Calculated properties

r²SCAN+rVV10 gives the (11-1) surface of TlBi2SbTe2I6 (C2) (remark: perhaps lowered by a distortion) a surface energy of 0.23 J/m2.
r²SCAN+rVV10 gives the (010) face of CuInHfSe₃ (Cmcm) (remark: may be polar) a surface energy of 0.52 J/m2.
GGA-PBEsol predicts that the (011̄2) face of Zn₃BeB₆O₁₃ (R3m) has a surface energy of 1.20 J/m2.
r²SCAN+rVV10 gives the (201) face of AgCu₂TaTe₄ (P4̄2m) a surface energy of 0.64 J/m2.
r²SCAN predicts that the (101̄0) face of TiSn (P6₃/mmc) has a surface energy of 0.98 J/m2.
r²SCAN gives the (101) face of FeAl (P4/mmm) a surface energy of 1.65 J/m2.
r²SCAN+rVV10 predicts that the (110) face of PdO₂ (Pbcn) has a surface energy of 1.52 J/m2.
r²SCAN+rVV10 predicts that the (105) face of KBeAlAs₂ (I4̄m2) (remark: may be polar) has a surface energy of 0.58 J/m2.